* the reaction ScCp2Cl* → Sc(cyclo[CCHCHCHCH])CpCl* + H* on Al/Sc-terminated Al3Sc(111) precovered with 6.9 Cl per nm², 2.03 nm² cell: r2SCAN+rVV10//rev-vdW-DF2 (remark: the same calculation in rev-vdW-DF2 missed its lab check on clean surfaces' barriers; an adsorbed state may be short-lived) activation barrier from the adsorbed reactant 1.06 eV
* CHNH(a) → CH(a) + NH(a), RuAl(110), Al/Ru termination: rev-vdW-DF2 (remark: this method missed its lab check) activation barrier from the adsorbed reactant 0.83 eV
* adsorbed CH3CHCHC → adsorbed CH2CHCHC + adsorbed H on η2-CuAl(001) with Al/Cu termination, lattice axes labelled so that b < c < a: RPBE//rev-vdW-DF2 activation barrier from the adsorbed reactant 1.06 eV
* reaction Rh(C2H4)2(acac)* → Rh(CH3C(O)CHC(CH2)O)(C2H4)2* + H* on Rh(111) precovered with 10.2 Si per nm², 1.57 nm² cell, acac: acetylacetonate: RPBE//rev-vdW-DF2 (remark: the surface itself rearranges; a bond is so stretched that an adsorbate may be little more than its pieces; an adsorbed state may be short-lived) activation barrier from the adsorbed reactant 1.18 eV
* SiH3N(CH3)2(ads) → N(CH3)2(ads) + SiH3(ads) on Si-terminated WSi2(112) (tetragonal phase) precovered with 4.8×10¹⁴ CH3 per cm², slab cell with a surface area of 1.24 nm²: rev-vdW-DF2 (remark: this method missed its lab check on clean surfaces' barriers; the layer rearranges into a higher form than its reference, and a lower one may exist) activation barrier from the adsorbed reactant 1.04 eV, energy of the transition state relative to the gas-phase reactant 0.74 eV
* reaction SiH3N(CH3)2* → N(CH3)2* + SiH3* on Ru/Si-terminated CsCl-type RuSi(110) precovered with 2.1 tmm per nm², 0.97 nm² cell, tmm: trimethylenemethane: rev-vdW-DF2 (remark: this method missed its lab check on clean surfaces' barriers; an adsorbed state may be short-lived; it may split as it lands; the layer rearranges into a higher form than its reference, and a lower one may exist; only an estimate, as no saddle converged) activation barrier from the adsorbed reactant 1.65 eV
* reaction AlH(CH3)* → AlH* + CH3* on Al-terminated D0₂₃-ZrAl3(110): r2SCAN+rVV10//rev-vdW-DF2 (remark: the same calculation in rev-vdW-DF2 missed its lab check) activation barrier from the adsorbed reactant 0.62 eV
* reaction Ni(EtCp)* → Ni* + (EtCp)* on Al-terminated Ni2Al3(10-11): RPBE//rev-vdW-DF2 (remark: the surface itself rearranges; DFT didn't follow the whole path) activation barrier from the adsorbed reactant 2.00 eV
* the reaction Mo(C6H6)* → Mo* + C6H6* on Mo/Si-terminated tetragonal MoSi2(110): RPBE//rev-vdW-DF2 activation barrier from the adsorbed reactant 2.01 eV
* the reaction N2H4* → NH2NH* + H* on Ru(0001) precovered with 5.9 CH3 per nm², 1.02 nm² cell: r2SCAN+rVV10//rev-vdW-DF2 (remark: the same calculation in rev-vdW-DF2 missed its lab check on clean surfaces' barriers) activation barrier from the adsorbed reactant 0.84 eV, reverse activation barrier from the separately adsorbed products 1.39 eV, energy of the transition state less that on the clean surface, both relative to the gas 0.43 eV
* the reaction HCOOH* → COOH* + H* on Mo(110) precovered with 7.1 CO per nm², 1.12 nm² cell: optB88-vdW//rev-vdW-DF2 (remark: the same calculation in rev-vdW-DF2 missed its lab check on clean surfaces' barriers; the barrier may be too high, as the path starts above the reactants' lowest state) activation barrier from the adsorbed reactant 0.42 eV, reverse activation barrier from the separately adsorbed products 0.90 eV, energy of the transition state less that on the clean surface, both relative to the gas 0.09 eV
* SiFI3(ads) → SiI3(ads) + F(ads) on C54-TiSi2(131) (Si/Ti termination, a < b < c): optB88-vdW//rev-vdW-DF2 (remark: the same calculation in rev-vdW-DF2 missed its lab check; an adsorbate has partly split; close to its periodic image, so may depend on the cell's size; the path may rise further; it probably has a faster way to split; only an estimate, as no saddle converged) activation barrier from the adsorbed reactant 0.67 eV
* reaction Al(CH3)2Cl* → Al(CH3)2* + Cl* on Al-terminated θ-CuAl2(001) precovered with 3.8 (Cp) per nm², slab cell with a surface area of 1.83 nm²: optB88-vdW//rev-vdW-DF2 (remark: the same calculation in rev-vdW-DF2 missed its lab check on clean surfaces' barriers; the surface itself rearranges; an adsorbed state may be short-lived; the barrier may be far too high, as the path may not begin at the reactant's lowest pose; the layer rearranges into a higher form than its reference, and a lower one may exist; the search may have missed a lower arrangement of the layer; only an estimate, as no saddle converged) activation barrier from the adsorbed reactant 1.22 eV
* the reaction CH3CHCH3* → CH3CHCH2* + H* on N/Ti-terminated TiN(100): r2SCAN+rVV10//rev-vdW-DF2 (remark: the same calculation in rev-vdW-DF2 missed its lab check) activation barrier from the adsorbed reactant 1.35 eV
* reaction IrCp(CO)2* → Ir(cyclo[CCHCHCHCH])(CO)2* + H* on Ir(211) precovered with 1.6 (Cp) per nm², slab cell with a surface area of 1.82 nm²: RPBE//rev-vdW-DF2 activation barrier from the adsorbed reactant 0.56 eV, energy of the transition state relative to the gas-phase reactant -1.57 eV, energy of the transition state less that on the clean surface, both relative to the gas 0.45 eV
* the reaction Si3H8* → SiH3SiH2SiH2* + H* on Si-terminated NbSi2(10-12) precovered with 7.8 CH3O per nm², 1.53 nm² cell: r2SCAN+rVV10//rev-vdW-DF2 (remark: the same calculation in rev-vdW-DF2 missed its lab check on clean surfaces' barriers; the surface itself rearranges; an adsorbed state may be short-lived; it may split as it lands; the barrier may be too high, as the path starts above the reactants' lowest state; the layer rearranges into a higher form than its reference, and a lower one may exist) activation barrier from the adsorbed reactant 1.88 eV